First-principles data

optB86b-vdW gives Ti2ZrCo3 (space group P4/mmm) a density of states N(E) averaged over approximately EF ± 0.4 eV of 0.950 states/eV per atom.
DFT (PBEsol) predicts that a neutral vacant Ca site in Ca2Pd3Si (space group R-3m) (24-atom simulation cell) has a density of states N(E) averaged over approximately EF ± 0.4 eV of 0.334 states/eV per atom.
hybrid DFT (HSE06) predicts that a neutral vacant Ga site in PtAuGa2 (space group P-3m1) (36-atom simulation cell) has a density of states N(E) averaged over approximately EF ± 0.4 eV of 0.284 states/eV per atom.
hybrid DFT (HSE06) gives Y2Ge (space group P31m) a density of states N(E) averaged over approximately EF ± 0.4 eV of 0.865 states/eV per atom.
DFT (LDA) gives AgRh5Se8 (space group F-43m) a density of states N(E) averaged over approximately EF ± 0.4 eV of 0.540 states/eV per atom.
hybrid DFT (HSE06) predicts that a Zn dopant on a Cu site (site 1 of 2) in Cu3BiSe4 (space group Pmn21) (sublattice concentration 1/12) has a density of states N(E) averaged over approximately EF ± 0.4 eV of 0.338 states/eV per atom.
DFT (r2SCAN) gives Al2B5N5As2 (space group R3m) a density of states N(E) averaged over approximately EF ± 0.4 eV of 0.090 states/eV per atom.
DFT (r2SCAN) gives MgAu8Al2 (space group P-1) a density of states N(E) averaged over approximately EF ± 0.4 eV of 0.233 states/eV per atom.
r2SCAN+SOC predicts that Ir3Ni (space group P-6m2) has a density of states N(E) averaged over approximately EF ± 0.4 eV of 1.280 states/eV per atom.
DFT (r2SCAN) gives Y2Fe2In (space group P2/m) a density of states N(E) averaged over approximately EF ± 0.4 eV of 0.812 states/eV per atom.
BEEF-vdW gives V3Co13 (space group Amm2) (remark: doubtful) a density of states N(E) averaged over approximately EF ± 0.4 eV of 1.237 states/eV per atom, a spin polarisation near the Fermi level of -32.21 % and a maximum local spin moment of 1.414 μB.
DFT (LDA) predicts that a neutral vacant Ge site in CoAl6Ge2 (space group P31m) (27-atom simulation cell) has a density of states N(E) averaged over approximately EF ± 0.4 eV of 0.328 states/eV per atom.
DFT (PBEsol) gives a Cl dopant on a C site (site 2 of 3) in Ti8C5 (space group R-3m) (x_Cl = 20%) a density of states N(E) averaged over approximately EF ± 0.4 eV of 0.513 states/eV per atom.
HSE12s gives a neutral vacant Ir site (4-fold site) in SrIr2In2 (space group P4/nmm) (30-atom simulation cell) a density of states N(E) averaged over approximately EF ± 0.4 eV of 0.371 states/eV per atom.
r2SCAN+D3(BJ)+SOC predicts that an Au dopant on a Ti site in Ti3AlC (space group C2/m) (sublattice concentration 1/21) has a density of states N(E) averaged over approximately EF ± 0.4 eV of 0.641 states/eV per atom.
DFT (PBEsol) gives a neutral vacant Sr site in SrLaY2Co (space group P4/mmm) (30-atom simulation cell) a density of states N(E) averaged over approximately EF ± 0.4 eV of 1.187 states/eV per atom.